First-principles data

HSE06@PBE predicts that AuSbO4 (space group C2/c) has a calculated band gap of 3.4 eV.